Simulation summary

Formula	Space group	Case	measured	Method	Remark	Formation energy from the elements [eV atom⁻¹]
CdHgS3Zn	P3m1, #156	-	-	PBE+D3(BJ)	-	-0.62
CoMnPt	P3m1, #156	-	-	PBE	-	-0.02
CoCuSn2Ti2	P3m1, #156	-	-	PBE	-	-0.22
GaNbO6Pb2	P4/mmm, #123	-	-	SevenNet-l3i5 (machine-learned potential)	-	-1.79
MoTe4W	P-6m2, #187	-	-	LDA	doubtful: it includes the strain energy of another functional's geometry	-0.19
PdCu7	Pmm2	-	-	PET-OMAD-S (machine-learned potential)	-	-0.03
O2SnZn	Pm, #6	-	-	PBE	-	-1.20
COPbSn	P3m1, #156	-	-	PBE	doubtful: it includes the strain energy of another functional's geometry	0.17
BNaO3Zn	C2/c, #15	-	-	r2SCAN	-	-2.12
OPb5S4	I4/mmm, #139	-	-	SCAN	doubtful: it includes the strain energy of another functional's geometry	-0.63
CoHfNi2Si4	Pm, #6	-	-	MACE-MPA-0 (machine-learned potential)	-	-0.47
AlGaPSb	Pmm2, #25	-	-	r2SCAN	doubtful: it includes the strain energy of another functional's geometry	-0.35
HfO5W	I4mm, #107	-	-	LDA	doubtful: it includes the strain energy of another functional's geometry	-2.89
BaCuF6Ga	P312, #149	-	-	r²SCAN+D3(BJ)	doubtful: it includes the strain energy of another functional's geometry	-2.88
GaP3Sb2	P3m1, #156	-	-	SevenNet-l3i5 (machine-learned potential)	-	-0.02
S3TeTiW	P3m1, #156	-	-	rev-vdW-DF2	-	-0.92
PPbSbZn	Pmm2, #25	-	-	PBEsol	-	0.11
Au2Bi	P63/mmc, #194	-	-	PBE	-	0.10
3C-AlN	-	-	AlN (P63mc): formation enthalpy -76.5 kcal/mol, or -1.66 eV/atom (298 K)	PBE	-	-1.39
SiSn	Fm-3m, #225	-	-	PBE	-	0.34
AlBiFe2O6	R3, #146	-	-	PBEsol	-	-1.67
SSe3Zr2	-	sheet	-	PBE	doubtful: it includes the strain energy of another functional's geometry	-1.40
K2Sr8Si3S5	Fmm2	-	-	RPBE	doubtful: it includes the strain energy of another functional's geometry	-0.92
S2SeTeZn4	Pmm2, #25	-	-	PBEsol	-	-0.64
BaSr2Hf3O9	P-3m1	-	-	PBE	doubtful	-3.30
Fe3N4	Fd-3m, #227	-	-	PBE	doubtful	0.19
Zr4AgCu	C2/m	-	-	LDA	doubtful: it includes the strain energy of another functional's geometry	-0.11
In2GaAsSb2	Pmn21	-	-	PBEsol	-	-0.12
Cl4Cs2Pd	P4/mmm, #123	-	-	PBEsol	-	-1.46
TaWS3Se	P3m1	-	-	PBE+rVV10L	doubtful: it includes the strain energy of another functional's geometry	-0.91
Al2GaN4Y	Pmm2, #25	-	-	LDA	doubtful: it includes the strain energy of another functional's geometry	-1.24
PdPtS2	Pmmm, #47	Pmmm configuration, 33% heteroatomic pairs	-	MACE-MPA-0 (machine-learned potential)	-	-0.43